Hf₄PdAl [I422]
functional: r2SCAN meta-GGA
principal EFG component V_zz at the Hf site: -12.3 ×10²¹ V/m²
quadrupole asymmetry parameter for hafnium: 0.63
unsigned quadrupole coupling constant (QCC) of Hf: 1004 MHz
highest nuclear quadrupole resonance frequency of hafnium: 206 MHz
principal EFG component V_zz at the Pd site: -0.51 ×10²¹ V/m²
quadrupole asymmetry parameter for palladium: 0.00

Mg2CrIr5B2 [P4/mbm]
functional: r2SCAN meta-GGA
bulk modulus: 232 GPa

CoPdF₆ [R3̄]
functional: GW (G₀W₀@HSE06)
computed VBM–CBM gap: 2.7 eV

Ru₄Al₃B₂ [P4/mmm]
functional: r2SCAN meta-GGA
lightness in the CIE L*a*b* color space: 71
redness (a*): 1
colour coordinate b*: 1
CIELAB chroma C*: 2

InOF [P41212]
functional: r2SCAN meta-GGA
shear modulus: 41.3 GPa
elastic modulus: 112 GPa
negative ratio of transverse to axial strain: 0.36
density: 6.06 g/cm^3
incompressibility K: 125 GPa
elastic anisotropy index Aᵁ: 3.5
experiment: InOF (Fddd): density 6.6 g/cm³

AgGa₅Te₈ [P4̄2m]
functional: r2SCAN+rVV10 shifted to the HSE06 gap
index of refraction at 589 nm for light polarized perpendicular to the c-axis: 3.31
refractive index along the c axis at 589 nm: 3.68

Y₄GaGeTe₂ [P2/m]
functional: r2SCAN+rVV10
Te 5p PDOS per atom integrated over occupied states: 4.5
centroid of the occupied Te 5p PDOS (E_F = 0): -3.51 eV

Ca₂La₆CoRu [Fm3̄m]
functional: r2SCAN meta-GGA
Ru 4d PDOS per atom integrated over occupied states: 7.4
centroid of the occupied Ru 4d PDOS (E_F = 0): -2.46 eV

KMo2O2Cl7 [C2/c]
functional: r2SCAN+U+rVV10
Pugh ratio (K/G): 2.54
speed of longitudinal sound waves: 2.75 km s⁻¹
transverse acoustic velocity: 1.40 km s⁻¹
average elastic wave velocity v_m: 1.57 km s⁻¹
Θ_D: 160 K
κ_L,min: 0.36 W m⁻¹ K⁻¹

CrNiPt₂ [Pmmm]
functional: r2SCAN meta-GGA
bandgap calculated with spin–orbit coupling (SOC): 0.00 eV

Pd₂ZrSi [Cmcm]
functional: r2SCAN meta-GGA
nearest-neighbour bond length d(Pd–Si): 2.46 Å
nearest-neighbour bond length d(Zr–Si): 2.75 Å

Ni₃Cu₂Si₂ [R3̄m]
functional: r2SCAN meta-GGA
orbital-resolved DOS at E_F for Ni 3d (eV⁻¹ per Ni atom): 0.36
orbital-resolved DOS at E_F for Cu 3d (eV⁻¹ per Cu atom): 0.13
orbital-resolved DOS at E_F for Si 3p (eV⁻¹ per Si atom): 0.32

Nb2PdTe4 [C2/m]
functional: r2SCAN meta-GGA
elastic stiffness C11: 122 GPa
elastic stiffness C12: 51.2 GPa
elastic stiffness C13: 42.4 GPa
elastic stiffness C22: 105 GPa
elastic stiffness C23: 54.5 GPa
elastic stiffness C33: 144 GPa

Rb3Y2PuSe6 [C2/m]
functional: r2SCAN+rVV10
Bader volume averaged over Rb sites: 28.3 Å3
Bader volume averaged over Y sites: 15.5 Å3
Bader volume averaged over Pu sites: 21.8 Å3
Bader volume averaged over Se sites: 38.5 Å3

HgZnPdF₆ [P3̄1c]
functional: r2SCAN meta-GGA
in-plane (ab) electron effective mass: 0.48 mₑ
electron effective mass along [001]: 0.50 mₑ

TaWSi [Pnma]
functional: r2SCAN meta-GGA
lightness in the CIE L*a*b* color space: 77
redness (a*): 1
colour coordinate b*: 0.00
CIELAB chroma C*: 1